1. [Ru(C₃H₄N₂)₂(H₂O)₄]2+ (solvent: water), octahedral, singlet, ligand bound by 2 ring N, protonated at ring N ×2; ligand, in any protonation state: pyrazole: ωB97M-V/SMD//B3LYP-D4 with no outer waters Ru charge in Knizia's intrinsic atomic orbital scheme 0.86 e, mean intrinsic atomic orbital charge per pyrazole ligand 0.24 e, IAO group charge averaged over the water ligands 0.17 e, q_IAO(most positive H) 0.436 e